First-principles data

Calculations on MgPb4S4Se (110) (No. 12) (film thickness 11.6 Å) with r2SCAN+SOC (remark: doubtful: it includes the strain energy of another functional's geometry) yield a surface energy of 0.38 J/m².
With r2SCAN, we obtain for NaSr3Sb2H (100) (No. 71) (film thickness 4.7 Å) an E_vac − E_VBM of 2.62 eV.
Calculations on a freestanding sheet of Mo2S3Te (No. 26) (2 ML) with HSE06 (remark: doubtful) yield an E_vac − E_VBM of 6.39 eV.
Calculations on a thin (001)-oriented layer of Tl2ZrBr6 (about 12 Å thick, orientation given in the ordered crystal's axes, with chlorine in place of the outermost bromine) with HSE06 yield a calculated Eg (direct) of 3.647 eV.
Calculations on Nb4VRu3 (No. 65) with r2SCAN yield a formation energy of -0.30 eV per atom.
With r2SCAN, we obtain for a neutral vacant zirconium site (6-fold site) in Zr4AuN3 (No. 194) (48 atoms per supercell, pure elements as reference) an E_form of 3.51 eV.
With r2SCAN, we obtain for a neutral Pd-on-In antisite in MnPd6In (P4/mmm) (32-atom cell, from the pure elements) an E_form of 1.76 eV.
Calculations on a freestanding sheet of LiCrBr4 (No. 10) (1-layer-thick film) with HISS yield a magnetic moment per atom of 0.50 μ_B/atom.
Calculations on Sc2AuGa3 (No. 156) with PBEsol (remark: without LO-TO splitting) yield a highest Γ-point phonon frequency of 248 cm^-1.
With r2SCAN, we obtain for a neutral S-on-Se antisite (site 2 of 2) in Cd4SSe3 (Pmm2) (32-atom cell) an average outward displacement of the defect's nearest neighbors of -0.087 Å and a largest displacement magnitude among host-lattice atoms of 0.089 Å.
Calculations on RuNi2Cu2 (10-11) (No. 166) (film thickness 8.8 Å) with LDA yield a WF of 5.04 eV.
With rVV10, we obtain for a neutral vacant selenium site (site 4 of 8) in NbWMo2Se8 (No. 8) (24 atoms per supercell, pure elements as reference) an E_form of 3.03 eV.
With LDA (VWN), we obtain for delafossite PdCoO2 (No. 166) a density of electronic states g(E) within roughly 0.4 eV on either side of the Fermi level of 0.375 states/eV per atom.
Calculations on Sc2BiO2 (I4/mmm) with MS-B86bl (remark: doubtful: it includes the strain energy of another functional's geometry) yield a formation energy of -2.50 eV per atom.
With optB86b-vdW, we obtain for CaNiAgGe (101) (No. 129) (film thickness 11.0 Å) a WF of 3.56 eV.
Calculations on AlB3As4 (11-20) (No. 160) (film thickness 7.0 Å) with PBEsol yield an E_vac − E_CBM of 4.64 eV.